Calculated properties

DFT (LDA) run on Na2AgTlBr2Cl4 [P1] finished: energy of mixing from Na2AgTlCl6 and Na2AgTlBr6 in the R3 structure = 2.948 meV/atom